Calculated properties

According to transition-state theory on optB88-vdW//r2SCAN+rVV10 (no better than guessing on published processes), the initial uptake of dichlorobis(cyclopentadienyl)hafnium with no inhibitor on H-passivated Si(100)-2×1 surface (one H per dimer atom) relative to amorphous SiO2 with 4.1 OH groups per nm² (under 10 Pa of precursor) (remark: r2SCAN+rVV10 missed its lab check on sticking probabilities; first steps on ideal surfaces, not a film's selectivity; one patch of a glass that a learned potential made; the limits are for a further step that takes 1 s or no time; the reference surface relaxed to a lower form; the slab has a lower form; this approach missed its lab check on selectivity; uptake on SiO2 may be too low) has a lower bound on log10 of the ratio of the uptake rate on H-terminated Si to that on SiO2 at 150 °C of -22.4, a lower bound on log10 of the ratio of the uptake rate on H-terminated Si to that on SiO2 at 250 °C of -17.0, a lower bound on log10 of the ratio of the uptake rate on H-terminated Si to that on SiO2 at 350 °C of -14.0, a high end of the range of log10(rate of uptake on Si with H termination / rate on SiO2) at 150 °C of -12.0, a high end of the range of log10(rate of uptake on Si with H termination / rate on SiO2) at 250 °C of -9.4 and a high end of the range of log10(rate of uptake on Si with H termination / rate on SiO2) at 350 °C of -7.6.